At the B1WC level, SrMgSSe [R3m] shows a calculated smallest direct gap of 3.698 eV.

At the r2SCAN+rVV10 level, Ge2PbCl7F [Cm] (at the lattice parameters of Ge2SnCl7F) shows a calculated smallest direct gap of 2.433 eV.

According to r2SCAN+rVV10, Pb2ZrTiO6 [Pmm2] has a calculated smallest direct gap of 2.702 eV.

According to TASK, delafossite AgScO2 [R-3m] has a calculated smallest direct gap of 3.979 eV.